DD-PBE0 on HSE06 geometries predicts that B_C in 3C-SiC [#216] (3C polytype, charge 0, spin 1/2, about C1 symmetry, nucleus: C with 4 Si at 1.88 to 1.90 Å, 3.12 Å from the atom with the most spin) has an A_iso(¹³C) of 10.9 MHz, a ¹³C anisotropic hyperfine parameter b (A∥ = a + 2b) of 6.48 MHz and an atomic spin population (Voronoi partitioning) of 0.059 electrons.